Computed values

[r²SCAN] NpB4 (P4/mbm), (100)-oriented surface, NpB-terminated, with B beneath: electron work function = 3.47 eV
[r²SCAN] Ni3CoSi4 (Pm), (100)-oriented surface, terminated by half a plane of Si, with 2 Ni beneath: electron work function = 4.82 eV
[r²SCAN] Ba2Rh2In3 (C2/m), (20-1) surface, ending in Ba over In: electron work function = 1.73 eV
[r²SCAN] V4SiC2 (Cmcm), (001)-oriented surface, V-terminated, with C beneath: electron work function = 3.35 eV
[r²SCAN] Al16Ir7Ti6 (Fm-3m), (110)-oriented surface, Ti2Ir3Al8-terminated, with Ti2Al2 beneath: electron work function = 4.59 eV
[r²SCAN] SrTiVO5 (C2/c), (001) surface, ending in O over SrVO: electron work function = 2.82 eV
[r²SCAN] IrTaSi (Pnma), (100)-oriented surface, terminated by half a plane of Ta, with Ir beneath: electron work function = 4.23 eV
[r²SCAN] Pt2Co (I4/mmm), (101)-oriented surface, Pt-terminated, with Pt beneath: electron work function = 5.05 eV
[r²SCAN] Sn2Ir (Fm-3m), (111)-oriented surface, Sn-terminated, with Ir beneath: electron work function = 4.45 eV
[r²SCAN] AlCuNiLa (R3m), (10-14)-oriented surface, Ni-terminated, with LaAl beneath: electron work function = 2.81 eV
[r²SCAN] Y2Sc4Al3C3 (C2/c), (001) surface, ending in 3 Al over Y: electron work function = 4.61 eV
[r²SCAN] InSc3O (Pm-3m), (110)-oriented surface, terminated by 2 Sc, with ScInO beneath: electron work function = 3.00 eV
[r²SCAN] β-Nb2C, (10-10)-oriented surface, terminated by half a plane of Nb2C, with Nb2C beneath: electron work function = 3.28 eV
[r²SCAN] Zr2HfN (Cmc21), (021)-oriented surface, terminated by half a plane of Zr, with Hf beneath: electron work function = 3.55 eV
[r²SCAN] TaHf3C4 (R-3m), (0001)-oriented surface, C-terminated, with Ta beneath: electron work function = 7.03 eV
[r²SCAN] W3Ti (Immm), (112)-oriented surface, W3Ti-terminated, with W3Ti beneath: electron work function = 4.80 eV